Calculated properties

| Formula | Symmetry | System | Theory | E − E(P3m1 order, 17% unlike pairs) [meV atom⁻¹] |
|---|---|---|---|---|
| Ga₂AlAs₃ | P3m1 | ordering with P3m1 symmetry, 33% of pairs unlike | PET-MAD-S 1.6 (machine-learned potential) | 0.473 |